Computed values

[HSEsol] (110) AgRuTi4 surface [P4/mmm], 8.5 Å film (remark: doubtful: it includes the strain energy of another functional's geometry): surface energy per unit area = 2.3 J m⁻²
[HSE06] Ga2Mg6N [Fm-3m]: electronic density of states near the Fermi level (within about 0.2 eV) = 0.379 states/eV per atom